## gas-phase reaction GeCl2(NHMe2) → GeCl2 + HNMe2
ωB97M-V//PBE0-D3(BJ) results
remark: not checked against measurements
reaction enthalpy for bond cleavage at 298 K: 111.2 kJ/mol
Gibbs free energy of reaction at 298 K and 1 bar: 62 kJ/mol
Gibbs free energy of reaction at 500 K and 1 bar: 27 kJ/mol
Gibbs free energy of reaction at 700 K and 1 bar: -7 kJ/mol

## Σ3 (111)[1-10] symmetric tilt grain boundary in CsCl-type RhAl
RPBE results
remark: not checked against measurements
W_sep: 2.63 J/m2

## cyclo[CH2CH2CH2CH2CH2]* -> cyclo[CH2CH2CH2CH2CH]* + H* on Si-terminated Mo3Si(110)
r2SCAN+rVV10//rev-vdW-DF2 results
remark: the same calculation in rev-vdW-DF2 missed its lab check; the barrier may be too low, as DFT didn't follow the whole path
activation barrier relative to the adsorbed reactant: 1.13 eV
ETS relative to the gas-phase reactant: 0.61 eV

## CoAl in Pm-3m, no. 221, free-standing (110) slab, 3.99 nm thick,, thickness 20 ML, temperature 300 K, current direction [1-10]
DFT-PBEsol results
remark: not checked against measurements
ballistic conductance normalised to width: 19.3 G₀/nm
ballistic Landauer conductance per cross-sectional area G/A: 0.374 ×10¹⁵ S/m²
ballistic conductance per unit area normalised by its bulk value: 0.857
conductivity normalised by its bulk value at the same constant τ: 0.711

## NiSi in Pnma, no. 62, molybdenum on the nickel site (Mo_Ni)
PBEsol + defect scattering theory results
remark: not checked against measurements
Tr(Δρ0)/(3c) (c → 0): 24.6 μΩ cm per at.%

## gaseous [InI3]2, name: indium triiodide dimer
ωB97M-V//ωB97X-D3(BJ) results
I 5p contribution to the orbital occupied by the extra electron at the optimized anion geometry: 45 %
In 5s contribution to the orbital occupied by the extra electron at the optimized anion geometry: 38 %
In 5p contribution to the orbital occupied by the extra electron at the optimized anion geometry: 13 %
excess-electron MO fraction outside the free atoms' occupied AO shells (optimized anion): 4 %
excess-electron orbital RMS radius (optimised anion): 2.7 Å

## amorphous Ga-Zn oxide (Ga:Zn = 1:1), Zn atom (bonded to 4 O; to 5 O without the defect; 3.27 Å from the defect) at interstitial H (charge +1; as a hydroxyl; nearest metals Ga at 2.4 Å, Ga at 2.6 Å, Zn at 2.6 Å, Zn at 2.6 Å and Zn at 2.6 Å)
DFT-r2SCAN results
remark: such values missed their lab check; a learned potential made the glass; includes a lasting rearrangement of the glass
zinc-67 quadrupolar coupling C_Q: -21.7 MHz
electric field gradient asymmetry parameter: 0.66

## cyclo-CCCHCHCH adsorbed on the Al/Ni-terminated NiAl(110) surface
rev-vdW-DF2 results
net atoms-in-molecules (AIM) charge of the adsorbate: -1.64 e
Δφ on adsorption at 0.94 nm² per adsorbate: -0.21 eV
harmonic ν_max of the adsorbate: 3127 cm^-1

## a-InGaZnO (In:Ga:Zn = 10:1:1), In atom (neighbours O at 2.12, 2.13, 2.15, 2.19 and 2.37 Å; nearest metal In at 3.38 Å; 2.23 Å from the defect) at an O vacancy (charge +1; the missing O was bonded to 3 In; nearest metals In at 1.7 Å, In at 2.2 Å, In at 2.3 Å, In at 3.2 Å and In at 3.6 Å)
DFT-r2SCAN results
remark: a learned potential made the glass; this form is never the stable one in HSE06
s-orbital spin population in the atom's PAW sphere: 0.007 electrons
l = 1 projected spin population in the atom's PAW augmentation sphere: 0.010 electrons
local d spin magnetization in the PAW sphere: 0.008 electrons

## the gas-phase dissociation Si(GeH3)(OMe)3 → Si(OMe)3 + GeH3
B2GP-PLYP-D3(BJ)//ωB97X-D3(BJ) results
remark: not checked against measurements
bond dissociation energy (BDE) at 0 K: 3.33 eV

## an isolated pair of neutral Sr and Te atoms, lowest electronic state found, head-on collision, by centre-of-mass energy
scalar-relativistic ωB97M-V results
remark: not checked against measurements
minimum internuclear distance at a collision energy of 1 eV: 2.197 Å
minimum internuclear distance at a collision energy of 3 eV: 2.092 Å
minimum internuclear distance at a collision energy of 10 eV: 1.874 Å
minimum internuclear distance at a collision energy of 30 eV: 1.583 Å
minimum internuclear distance at a collision energy of 100 eV: 1.248 Å
minimum internuclear distance at a collision energy of 300 eV: 0.956 Å

## a-Si3N4 with 4.3 NH2/nm² and 4.3 NH/nm², reaction [C2H3O2]* + Mo(MeCp)(CO)2(NO) → [C2H3O2]Mo(MeCp)(CO)(NO)* + CO (Mo(MeCp)(CO)2(NO) = dicarbonyl(methylcyclopentadienyl)(nitrosyl)molybdenum) at a full inhibitor layer of acetic acid (bound by AcOH + NH2* → C2H3O2* + NH3; 4.3 per nm²), 1.16 nm² supercell, gas pressure 10 Pa
transition-state theory on ωB97M-V//r2SCAN+rVV10 results
remark: not checked against measurements; an unconfirmed saddle; its edge-sharing tetrahedra may be unusually reactive; one patch of a glass that a learned potential made; the slab has a lower form; with estimated vibrations
base-10 logarithm of the per-site net rate in s⁻¹ at 150 °C, assuming no competing reactions: -14.4
base-10 logarithm of the per-site net rate in s⁻¹ at 250 °C, assuming no competing reactions: -12.0
base-10 logarithm of the per-site net rate in s⁻¹ at 350 °C, assuming no competing reactions: -10.3

## amorphous Ga-Zn oxide (Ga:Zn = 2:1), Ga atom (bonded to 4 O; 3.33 Å from the defect) at an O vacancy holding one H (charge -1; as H on metal; the missing O was bonded to 2 Ga and 1 Zn; nearest metals Ga at 1.4 Å, Zn at 1.5 Å, Ga at 2.1 Å, Zn at 3.1 Å and Ga at 3.3 Å)
HSE06 on r2SCAN geometries results
remark: such values missed their lab check; a learned potential made the glass; metals trap two of the electrons, and in HSE06 such forms are almost never as stable as charge +1; the sign means little, as η is near 1
⁷¹Ga quadrupole coupling constant (C_Q): -14.1 MHz

## the gas-phase ion-pair formation e⁻ + HfFCl2 → HfCl2⁺ + F⁻ + e⁻
CCSD(T)//ωB97X-D3(BJ) results
remark: not checked against measurements
Eth (thermochemical, 0 K): 11.01 eV

## amorphous gallium-zinc oxide (5:1 Ga:Zn), Ga atom (bonded to 5 O; 3.84 Å from the defect) at interstitial H (charge +1; as a hydroxyl; nearest metals Ga at 2.5 Å, Ga at 2.5 Å, Zn at 2.5 Å, Zn at 2.5 Å and Ga at 2.6 Å)
HSE06 on r2SCAN geometries results
remark: such values missed their lab check; a learned potential made the glass; includes a lasting rearrangement of the glass
⁷¹Ga quadrupole coupling constant (C_Q): 20.9 MHz

## biaxially strained (+1.5%) clean Ge(001)-(2×1), reaction AsH3(g) → AsH2* + H* (dissociative adsorption) at the two atoms of one dimer (bare Ge and bare Ge), 2.64 nm² supercell
r2SCAN+rVV10 results
zero-point vibrational energy (ZPVE) correction to the barrier height, measured from the adsorbed state: -0.10 eV
ZPE correction to the transition state energy, referenced to the separated reactants: -0.03 eV
zero-point vibrational contribution to ΔE_ads in the pre-reaction state: 0.06 eV
zero-point vibrational contribution to the energy of reaction, with the separated reactants as the zero of energy and the product as the final state: 0.05 eV